SevenNet-l3i5 (machine-learned potential) run on ScVMo2 in P2/m finished: energy of formation = 0.09 eV/atom
DFT (r2SCAN) run on PbHf3C2Ge2 in Cmm2 finished: energy of formation = 0.09 eV/atom
DFT-PBE run on ordered Sn0.3Ge0.3Si0.4 in Imm2 finished: energy of formation = 0.12 eV/atom
DFT (r2SCAN) run on Co2N3 in P-3m1 (remark: doubtful: it includes the strain energy of another functional's geometry) finished: energy of formation = 0.49 eV/atom
DFT (LDA) run on vanadium hafnium sulfide (VHfS4) in C2/m (remark: doubtful) finished: energy of formation = -1.29 eV/atom
DFT-PBEsol run on Zn3SeTe2 in P3m1 finished: energy of formation = -0.47 eV/atom
DFT (LDA) run on AgInSn2 in P-6m2 finished: energy of formation = 0.07 eV/atom
DFT (r2SCAN) run on GeBi2Se2Te2 in Imm2 finished: energy of formation = -0.15 eV/atom
revPBE run on TiNbRu2 intermetallic in P4/mmm finished: energy of formation = -0.49 eV/atom
revPBE+D3(BJ) run on zinc germanium nitride in Ima2 (remark: doubtful: it includes the strain energy of another functional's geometry) finished: energy of formation = 0.27 eV/atom
DFT (r2SCAN) run on rubidium tetrafluoroferrate(III) in P4/mmm (remark: doubtful: it includes the strain energy of another functional's geometry) finished: energy of formation = -2.81 eV/atom
PET-MAD-S 1.6 (machine-learned potential) run on In2AlAs3 in P3m1 finished: energy of formation = -0.44 eV/atom
DFT-PBEsol run on Ti2GaSeS2 in C2 finished: energy of formation = -0.91 eV/atom
MS2 run on TaPtAs2I2 in Pm (remark: doubtful: it includes the strain energy of another functional's geometry) finished: energy of formation = -0.15 eV/atom
rSCAN run on θ-Ga2Cu in P4/mmm (remark: doubtful: it includes the strain energy of another functional's geometry) finished: energy of formation = 0.04 eV/atom
DFT (r2SCAN) run on ordered Ga0.8Al0.2P in R3m (remark: doubtful: it includes the strain energy of another functional's geometry) finished: energy of formation = -0.56 eV/atom